Calculated properties

r2SCAN predicts that Gd3ONSe2 [C2/m] (at 300 K) has a median mean free path Λ of thermal energy carriers of 31 nm, a median vg of heat-carrying phonons of 2.1 km/s and a median phonon scattering time for heat-carrying modes of 15 ps.
r2SCAN gives gallium tantalate (GaTaO4) [Cmmm] (at 300 K) a median mean free path Λ of thermal energy carriers of 25 nm, a median vg of heat-carrying phonons of 3.7 km/s and a median phonon scattering time for heat-carrying modes of 6.1 ps.
r2SCAN gives InScAg2O4 [P-3m1] (at 300 K) a median mean free path Λ of thermal energy carriers of 75 nm, a median vg of heat-carrying phonons of 3.2 km/s and a median phonon scattering time for heat-carrying modes of 24 ps.
r2SCAN gives SnSi2S6 [C2/c] (at 600 K) a median mean free path Λ of thermal energy carriers of 24 nm, a median vg of heat-carrying phonons of 2.4 km/s and a median phonon scattering time for heat-carrying modes of 9.1 ps.
r2SCAN predicts that RuCo3 [P-6m2] (at 600 K) has a median mean free path Λ of thermal energy carriers of 4.2 nm, a median vg of heat-carrying phonons of 2.3 km/s and a median phonon scattering time for heat-carrying modes of 1.7 ps.
r2SCAN+rVV10 predicts that ordered Ba0.8Sr0.2S [Immm] (at 300 K) has a median mean free path Λ of thermal energy carriers of 66 nm, a median vg of heat-carrying phonons of 2.1 km/s and a median phonon scattering time for heat-carrying modes of 28 ps.
r2SCAN gives Ga4MnZnS8 [C2] (at 600 K) a median mean free path Λ of thermal energy carriers of 58 nm, a median vg of heat-carrying phonons of 2.7 km/s and a median phonon scattering time for heat-carrying modes of 21 ps.
r2SCAN+U gives InMoO4 [C2/c] (at 300 K) a median mean free path Λ of thermal energy carriers of 18 nm, a median vg of heat-carrying phonons of 2.9 km/s and a median phonon scattering time for heat-carrying modes of 5.8 ps.